First-principles data

- t-Hf0.5Zr0.5O2 (101) slab in vacuum (P42/nmc, 6 cation layers), indexed on a 3.6 × 3.6 × 5.2 Å cell, Hf and Zr in alternate planes, bare, doped with 2 Y for Hf and 1 O vacancy per 45 Å² cell, dopants in the outermost cation layer: r2SCAN on r2SCAN+rVV10 geometries (remark: not checked against measurements; the doped film is only metastable) dissolution energy of bixbyite Y2O3 with displaced host cations forming monoclinic HfO2 -0.852 eV per Y, vacuum-level offset of the doped film minus that of the undoped film (dopant-side face relative to the opposite face) -0.12 eV
- t-HfO2 (101) slab in vacuum (P42/nmc, 6 cation layers), indexed on a 3.6 × 3.6 × 5.2 Å cell, 1×2 cell, bare, doped with 2 Y for Hf and 1 O vacancy per 89 Å² cell, dopants in the outermost cation layer: r2SCAN on r2SCAN+rVV10 geometries (remark: not checked against measurements; the doped film is only metastable) dissolution energy of bixbyite Y2O3 with displaced host cations forming monoclinic HfO2 -1.115 eV per Y, vacuum-level offset of the doped film minus that of the undoped film (dopant-side face relative to the opposite face) -0.15 eV